Calculated properties

Crystal & Case & Method & Remark & Result \\
\hline
amorphous InGaZnO$_{4}$ generated with a cooling rate of 3 K/ps & O atom (bonded to 1 In, 1 Ga and 1 Zn; 3.75 Å from the defect) at an O vacancy (charge +2; the missing O was bonded to 2 In, 1 Ga and 1 Zn; nearest metals In at 2.3 Å, Zn at 2.4 Å, In at 2.4 Å, Ga at 2.7 Å and Zn at 3.2 Å) & r2SCAN & such values missed their lab check; a learned potential made the glass; the sign means little, as η is near 1 & quadrupole coupling C_Q of ¹⁷O 2.90 MHz; field-gradient asymmetry η 0.96 \\
amorphous In-Ga oxide (In:Ga = 1:1) & O atom (bonded to 2 In and 1 Ga; to 3 In and 1 Ga without the defect; 2.64 Å from the defect) at an O vacancy (charge +2; the missing O was bonded to 3 In and 1 Ga; nearest metals In at 2.2 Å, Ga at 2.3 Å, In at 2.5 Å, In at 2.6 Å and Ga at 3.8 Å) & LAK on r²SCAN geometries & such values missed their lab check; a learned potential made the glass & quadrupole coupling C_Q of ¹⁷O 4.42 MHz \\
amorphous In-Zn oxide (In:Zn = 1:1) & O atom (bonded to 1 In and 3 Zn; 3.46 Å from the defect) at interstitial H (charge -1; as a hydroxyl; nearest metals In at 2.3 Å, In at 2.7 Å, Zn at 2.8 Å, In at 2.8 Å and Zn at 3.0 Å) & HSE06 on r²SCAN geometries & such values missed their lab check; a learned potential made the glass; it may ionize in a larger cell; metals trap two of the electrons, and in HSE06 such forms are almost never as stable as charge +1; includes a lasting rearrangement of the glass; the sign means little, as η is near 1 & quadrupole coupling C_Q of ¹⁷O -1.41 MHz \\
amorphous In-Zn-O with In:Zn = 1:3 & O atom (bonded to 1 In and 3 Zn; 2.66 Å from the defect) at an O vacancy holding two H (charge 0; as two H on metals; the missing O was bonded to 3 In and 1 Zn; nearest metals In at 2.1 Å, Zn at 2.1 Å, In at 2.2 Å, In at 2.6 Å and Zn at 2.9 Å) & HSE06 on r²SCAN geometries & such values missed their lab check; a learned potential made the glass & quadrupole coupling C_Q of ¹⁷O 3.85 MHz \\